DFT results

DFT (PBEsol) run on Ge5C3 (space group I-42m, tetragonal) finished: C44 = 132.8 GPa, maximum zone-centre vibrational frequency of the computational cell = 656.6 cm^-1, isotropic Poisson ratio (VRH) = 0.200, calculated Vickers hardness (empirical relation) = 15.96 GPa, v_L (polycrystal) = 6.970 km s⁻¹, v_t (polycrystal) = 4.267 km s⁻¹
MACE-MPA-0 (machine-learned potential) run on RuRh2Pd (space group R-3m, rhombohedral) finished: C44 = 95.81 GPa, isotropic Poisson ratio (VRH) = 0.289, v_L (polycrystal) = 5.885 km s⁻¹, v_t (polycrystal) = 3.204 km s⁻¹, Debye temperature derived from elastic moduli = 438.1 K
MACE-MPA-0 (machine-learned potential) run on Mg6Ir2Ag (space group P-3m1, trigonal) finished: C44 = 22.74 GPa, isotropic Poisson ratio (VRH) = 0.340, v_L (polycrystal) = 4.265 km s⁻¹, v_t (polycrystal) = 2.098 km s⁻¹, Debye temperature derived from elastic moduli = 270.9 K
PET-MAD-S 1.6 (machine-learned potential) run on CsRb2Ag3Bi2 (space group R-3m, rhombohedral) finished: C44 = 11.46 GPa, isotropic Poisson ratio (VRH) = 0.280, v_L (polycrystal) = 2.138 km s⁻¹, v_t (polycrystal) = 1.182 km s⁻¹, Debye temperature derived from elastic moduli = 118.4 K
Stillinger-Weber (force field) run on Cd4HgSe5 (space group R3m, rhombohedral) finished: C44 = 25.83 GPa, isotropic Poisson ratio (VRH) = 0.273, v_L (polycrystal) = 3.816 km s⁻¹, v_t (polycrystal) = 2.131 km s⁻¹, Debye temperature derived from elastic moduli = 233.2 K
SevenNet-l3i5 (machine-learned potential) run on LaHfSbO6 (space group P312, trigonal) finished: C44 = 51.61 GPa, isotropic Poisson ratio (VRH) = 0.317, v_L (polycrystal) = 5.384 km s⁻¹, v_t (polycrystal) = 2.787 km s⁻¹, Debye temperature derived from elastic moduli = 378.9 K
rigid-ion Morse (force field) run on Li2BaGeO4 (space group I-42m) finished: C44 = 23.98 GPa, isotropic Poisson ratio (VRH) = 0.315, v_L (polycrystal) = 5.090 km s⁻¹, v_t (polycrystal) = 2.648 km s⁻¹, Debye temperature derived from elastic moduli = 374.9 K
MEAM (force field) run on Mo2Pd3 (space group I4/mmm, tetragonal) (remark: doubtful: it relaxed to a cell whose proportions differ from the given one's by over 8%) finished: C44 = 114.4 GPa, isotropic Poisson ratio (VRH) = 0.377, v_L (polycrystal) = 5.277 km s⁻¹, v_t (polycrystal) = 2.344 km s⁻¹, Debye temperature derived from elastic moduli = 319.5 K
MACE-MPA-0 (machine-learned potential) run on Sc2Zn3Al (space group P6_3/mmc, hexagonal) finished: C44 = 44.29 GPa, isotropic Poisson ratio (VRH) = 0.248, v_L (polycrystal) = 5.227 km s⁻¹, v_t (polycrystal) = 3.026 km s⁻¹, Debye temperature derived from elastic moduli = 388.6 K
PET-OMat-S (machine-learned potential) run on PdNi4 (space group I4/mmm, tetragonal) finished: C44 = 116.0 GPa, isotropic Poisson ratio (VRH) = 0.319, v_L (polycrystal) = 5.575 km s⁻¹, v_t (polycrystal) = 2.876 km s⁻¹, Debye temperature derived from elastic moduli = 421.6 K
MACE-MPA-0 (machine-learned potential) run on Rh3Co4 (space group R3m, rhombohedral) finished: C44 = 94.87 GPa, isotropic Poisson ratio (VRH) = 0.285, v_L (polycrystal) = 6.022 km s⁻¹, v_t (polycrystal) = 3.304 km s⁻¹, Debye temperature derived from elastic moduli = 470.3 K
MACE-MPA-0 (machine-learned potential) run on Sc5Co4Pd (space group P4/mmm, tetragonal) finished: C44 = 44.71 GPa, isotropic Poisson ratio (VRH) = 0.310, v_L (polycrystal) = 5.609 km s⁻¹, v_t (polycrystal) = 2.943 km s⁻¹, Debye temperature derived from elastic moduli = 390.6 K
DFT (PBEsol) run on KIrF6 (space group R-3m, rhombohedral) finished: C44 = 5.13 GPa, isotropic Poisson ratio (VRH) = 0.340, v_L (polycrystal) = 2.322 km s⁻¹, v_t (polycrystal) = 1.143 km s⁻¹, Debye temperature derived from elastic moduli = 153.6 K
HSE06 hybrid DFT run on FrAgSnF6 (space group P312, trigonal) finished: C44 = 7.87 GPa, isotropic Poisson ratio (VRH) = 0.349, v_L (polycrystal) = 2.459 km s⁻¹, v_t (polycrystal) = 1.184 km s⁻¹, Debye temperature derived from elastic moduli = 139.1 K
SevenNet-l3i5+D3(BJ) (machine-learned potential) run on Ag3AuIn4O8 (space group R-3m, rhombohedral) finished: C44 = 12.17 GPa, maximum zone-centre vibrational frequency of the computational cell = 586.6 cm^-1, E_mix (ref. AgInO2 and AuInO2, both R-3m) = -8.365 meV atom⁻¹, isotropic Poisson ratio (VRH) = 0.388, v_L (polycrystal) = 4.562 km s⁻¹, v_t (polycrystal) = 1.954 km s⁻¹
PET-OMat-S (machine-learned potential) run on V2MoO6 (space group P4_2/mnm, tetragonal) (remark: doubtful: it relaxed to a cell whose proportions differ from the given one's by over 8%) finished: C44 = 83.62 GPa, isotropic Poisson ratio (VRH) = 0.304